According to r²SCAN, Ti3Mo2Tc2 (R-3m) has an enthalpy of formation of -0.41 eV/atom.
According to r2SCAN+rVV10, GaCr14Te28 (P-3) has an enthalpy of formation of -0.37 eV/atom.
At the r²SCAN level, NaHf₃Zr₆Al₆C₁₂Bi₂ (R3̄m) shows an enthalpy of formation of -0.70 eV/atom.
According to HSEsol, La16In14SnRuO48 (P-1) has an enthalpy of formation of -2.66 eV/atom.
At the r2SCAN+rVV10 level, Pd₂Sr₃B₂ON₂ (I4/mmm) shows an enthalpy of formation of -1.41 eV/atom.
According to r²SCAN, Ti₃₂CuN₁₆ (P4̄m2) (NM calculation) has an enthalpy of formation of -1.36 eV/atom.
At the r²SCAN level, In₂Zr₃N₂ (R3̄m) shows an enthalpy of formation of -1.19 eV/atom.
According to r2SCAN+rVV10, GaInS₂ (Pmn2₁) has an enthalpy of formation of -0.69 eV/atom.
At the r²SCAN level, Ni₃Mg₂Li (P6₃/mmc) shows an enthalpy of formation of -0.09 eV/atom.
According to r2SCAN+rVV10, Ba₃GeO (R3̄) has an enthalpy of formation of -1.31 eV/atom.
According to r²SCAN, Ni2ZnGe3 (R-3m) has an enthalpy of formation of -0.17 eV/atom.
According to GGA-PBEsol, AlIr₂Ti₃O (Fd3̄m) has an enthalpy of formation of -1.42 eV/atom.
At the vdW-DF3-opt2 level, ZrBa₂Se₄ (I4/mmm) shows an enthalpy of formation of -1.80 eV/atom.
According to r²SCAN, Bi2Mg6O9 (P-3) has an enthalpy of formation of -2.37 eV/atom.
At the r2SCAN+rVV10 level, Mg₂Cd₃SiO₁₂P₂ (I4₁/acd) shows an enthalpy of formation of -2.46 eV/atom.
At the r²SCAN level, Mg₇Sc (P4̄3m) shows an enthalpy of formation of 0.00 eV/atom.
According to r²SCAN, Al₂₄Pt₉Y₄ (P1̄) has an enthalpy of formation of -1.00 eV/atom.
According to HSE, Al₃ZnGeN₅ (P2₁) has an enthalpy of formation of -1.00 eV/atom.
According to r²SCAN, Ga2W6N9 (P-62m) has an enthalpy of formation of -0.42 eV/atom.
At the r2SCAN+U level, Co5O6(OH)4 (Pnma) shows an enthalpy of formation of -1.14 eV/atom.
According to OFR2, Mo₂VSi₆ (Immm) has an enthalpy of formation of -0.43 eV/atom.
At the rev-vdW-DF2 level, Sn₄O₁₃N₂ (P2₁) shows an enthalpy of formation of -1.15 eV/atom.
At the r²SCAN level, Co₃Mn₂Sb₂ (R3m) shows an enthalpy of formation of -0.15 eV/atom.
At the vdW-DF3-opt2 level, Si39P2Se40S39 (P1) shows an enthalpy of formation of -0.49 eV/atom.